| Formula | System | Functional | Remark | Squared amplitude of the normalized mass-weighted eigenvector on a C atom 1.77 Å from the defect Si | Fraction of the mode's kinetic energy localized on the defect's Si atom | Fraction of the mode's kinetic energy on a nearby C atom | Fraction of the mode's kinetic energy on one Si atom 2.14 Å from the defect Si atom |
|---|---|---|---|---|---|---|---|
| 4H-SiC | Si_i center, 4H polytype, charge 0, Cs symmetry, local vibrational mode: the highest of 4 found about its light atoms, mainly a stretch of C-Si | r²SCAN | further local modes may be missing | 0.65 | 0.14 | 0.08 | 0.03 |